Computed values

According to ωB97M-V/SMD//B3LYP-D4, the aqueous cleavage of the Si-N bond of Si(NH2)2(OH)-NHSiH3 (a cluster model of silicon nitride) by water (helped by acetic acid) (associative pathway, 3 additional explicit waters, etchant concentration 1 mol/L) (remark: this method missed its lab check; in ωB97M-V/SMD it lies below a neighboring minimum, so is no barrier from that side) has a ΔG(separated reactants → TS2) at 25 °C (H transfer) of 4.2 kJ/mol and a ΔG‡ of TS5 measured from the separated reactants (H-transfer step, 25 °C) of -16.2 kJ/mol.

At the r2SCAN-D4/SMD//B3LYP-D4 level, aqueous Si–N cleavage of the Si(NH₂)₃-NHSiH₃ cluster model of SiN_x with water as the reactant and H₂SO₄ as the promoter (3 more waters included explicitly, 1 mol dm⁻³ etchant with its components already associated, proceeds associatively) (remark: this method missed its lab check; in ωB97M-V/SMD it lies below a neighboring minimum, so is no barrier from that side) shows a ΔG(separated reactants → TS2) at 25 °C (H transfer) of -73.6 kJ/mol and a ΔG‡ of TS5 measured from the separated reactants (H-transfer step, 25 °C) of -115.1 kJ/mol.

At the PBE0-D3(BJ)/SMD//B3LYP-D4 level, the aqueous cleavage of the Hf-O bond of Hf(OH)3-OTi(OH)3 (a cluster model of doped or mixed HfO2) by HF with H3O⁺ (3 further explicit waters, etchant at 1 mol/L, its parts already together, a path on which the metal first binds the new group) (remark: this method missed its lab check; in ωB97M-V/SMD it lies below a neighboring minimum, so is no barrier from that side; includes the metal's uptake of water; the metal may hold too few waters; forms with a further bridge, which can be much lower, were left out) shows a free energy at 25 °C of the second activated complex (2 hydrogen transfers) relative to the sum of the individual reactant free energies of -77.6 kJ/mol.

At the ωB97M-V/C-PCM//B3LYP-D4 level, Ge(OSiH₃)₂(SiH₃)-SiH₃ + OH⁻(aq) (Ge–Si cleavage, cluster model of SiGe under native oxide) (associative pathway, 3 additional explicit waters, etchant concentration 1 mol/L) (remark: this method missed its lab check; no saddle was found, so a constrained structure stands in for it) shows a ΔG of TS2 vs. separated reactants (Ge–Si cleavage, 25 °C) of 63.0 kJ/mol.

According to LC-ωPBE-D3(BJ)/SMD//B3LYP-D4, the aqueous cleavage of the B-O bond of [B(OH)F2-OSiH3]⁻ (a cluster model of borosilicate glass) by water (helped by H3PO4) (microsolvated by 3 additional H2O, c(etchant) = 1 mol/L, dissociative path) (remark: this method missed its lab check; no saddle was found, so a constrained structure stands in for it; in ωB97M-V/SMD it lies below a neighboring minimum, so is no barrier from that side) has a G_rel(TS2) at 25 °C (B–O bond making, isolated reactants = 0) of 59.7 kJ/mol.

At the PBE0-D3(BJ)/SMD//B3LYP-D4 level, Si–N bond cleavage in SiH₃-NHSiH₃ (a cluster model of H-rich nitride or polysilazane) by HF₂⁻ in aqueous solution (associative pathway, 3 additional explicit waters, etchant concentration 1 mol/L) (remark: this method missed its lab check; no saddle was found, so a constrained structure stands in for it) shows a ΔG of TS2 vs. separated reactants (Si–N cleavage, 25 °C) of 11.2 kJ/mol.

According to ωB97M-V/C-PCM//B3LYP-D4, SiHF-Si bond cleavage on model Si(100) (edge of a Si10 cage, H caps, etchant: OH⁻, solvent: water) (associative pathway, 3 additional explicit waters, etchant concentration 1 mol/L) (remark: this method missed its lab check; no saddle was found, so a constrained structure stands in for it) has a free energy of the Si–Si cleavage transition state TS2 at 25 °C relative to the reactants at infinite separation of -28.6 kJ/mol.

At the r2SCAN-D4/SMD//B3LYP-D4 level, the aqueous cleavage of the Si-O bond of Si(OSi(OH)3)2(OH)-OSi(OH)3 (a cluster model of SiO2) by acid hydrolysis with H3O⁺ (associative pathway, 3 additional explicit waters, etchant concentration 1 mol/L) (remark: this method missed its lab check; in ωB97M-V/SMD it lies below a neighboring minimum, so is no barrier from that side; probably too high, as the hydronium must stay beside the bond) shows a ΔG(separated reactants → TS2) at 25 °C (H transfer) of 84.0 kJ/mol.